| compound | symmetry | system | method | remark | result |
|---|---|---|---|---|---|
| TiTaC2 | R-3m, rhombohedral | - | r2SCAN meta-GGA | - | shear modulus 223 GPa; Young's modulus 536 GPa |
| cubic MgO2 | - | (100)-oriented surface | r2SCAN meta-GGA | - | semilocal electron affinity 1.46 eV; semilocal ionisation energy 6.15 eV |
| Sc3FeC4 | Immm, orthorhombic | helium interstitial | r2SCAN meta-GGA | - | change of the cell's net moment with one He atom added 0.86 μB |
| CaCd2ZnTe4 | I-4, tetragonal | - | a learned potential, on slabs that it relaxed and DFT didn't | - | mean surface energy of the equilibrium shape, from slabs that a learned potential relaxed and DFT didn't 0.39 J/m²; share of the equilibrium shape on its main form of face, from slabs that a learned potential relaxed and DFT didn't 66 %; flatness of the equilibrium shape, from slabs that a learned potential relaxed and DFT didn't 1; elongation of the equilibrium shape, from slabs that a learned potential relaxed and DFT didn't 1; sphericity of the equilibrium shape, from slabs that a learned potential relaxed and DFT didn't 0.91 |
| Mg16RhSn15O48 | R3, rhombohedral | - | r²SCANh | the magnetic order is undecided | net moment 0.01 μB per atom |
| InGeSe | R-3m, rhombohedral | - | r2SCAN meta-GGA | - | bulk modulus 25 GPa |
| ordered Ba0.25Ca0.75TiO3 | P4/mmm, tetragonal | element: O, u: Ti 0.1 | r²SCAN+U with 0.1 eV on Ti | - | energy of a vacancy of O in a face 5.28 eV |
| Ta2NiSe4 | P-3m1, trigonal | - | r²SCAN+rVV10 | the magnetic order is undecided | net moment 0.00 μB per atom |